First-principles data

Compound & Symmetry & Case & Method & Remark & Electron effective mass [m_e] \\
\hline
GaMgSiN$_{3}$ & Cc & +1% biaxial strain in the (001) plane & HSE & - & 0.31 \\
Ga6AlPSb6 & Imm2 & - & r2SCAN+D3(BJ)-ATM & doubtful & 0.06 \\
Ca$_{3}$SiN$_{3}$ & R$\bar{3}$ & on the lattice of Sr3SiN3 & GGA-PBEsol & - & 0.78 \\
K$_{5}$H$_{4}$Br & R$\bar{3}$m & - & WC & doubtful & 0.61 \\
Sc$_{2}$H$_{2}$ClBr$_{3}$ & P3m1 & - & DFT-LDA & - & 1.67 \\
CdCu$_{2}$SiS$_{2}$Se$_{2}$ & C2 & +1.5% shear strain between [100] and [010] & r²SCAN & - & 0.16 \\
SnSi$_{2}$O$_{6}$ & C222 & -2.4% biaxial strain in the (001) plane & r²SCAN & - & 0.62 \\
Zn$_{2}$MgCa$_{3}$N$_{2}$As$_{2}$ & Pm & - & r²SCAN & - & 0.70 \\
La$_{3}$O$_{4}$At & P4/mmm & - & r²SCAN & - & 1.41 \\
AlB$_{4}$P$_{3}$As$_{2}$ & R3m & - & SCAN+rVV10 & - & 0.32 \\
ZnSrO$_{2}$ & R$\bar{3}$m & - & r2SCAN+D3(BJ) & - & 0.54 \\
WTeO$_{6}$ & Cmmm & +1.6% biaxial strain in the (100) plane & r²SCAN & - & 0.37 \\
SiSe$_{2}$ & P6$_{3}$22 & - & r²SCAN & - & 0.23 \\
MnCa$_{2}$O$_{3}$ & Immm & - & r2SCAN+rVV10 & doubtful & 1.04 \\
AlYCO & R$\bar{3}$m & -2.4% uniaxial strain along [11-20] & GGA-PBEsol & - & 0.36 \\
CdZn3Se3Te & Ima2 & - & GAM & - & 0.07 \\
Ga$_{3}$AlAg$_{4}$Se$_{8}$ & C2 & - & OFR2 & - & 0.09 \\
RbN$_{3}$ & R$\bar{3}$m & - & rMS-RPBEl & - & 1.00 \\
Hg2Cd4S3Se3 & P3m1 & on the lattice of Hg2Zn4S3Se3 & HSE & - & 0.11 \\
RhBaSbO$_{6}$ & P$\bar{3}$1c & - & MS0 & doubtful & 4.06 \\
C4H5BrClN3 & P-1 & - & HLE17 & doubtful & 6.40 \\
C$_{28}$H$_{12}$F$_{4}$N$_{4}$O$_{2}$S$_{2}$ & P$\bar{1}$ & at 1 GPa & rVV10 & doubtful: the gap is so narrow that the bands may be inverted & 1.55 \\
Zn$_{2}$SeO & P$\bar{4}$m2 & - & LAK & - & 0.15 \\
AgCs$_{3}$H$_{4}$ & Imm2 & - & TPSS & doubtful & 0.86 \\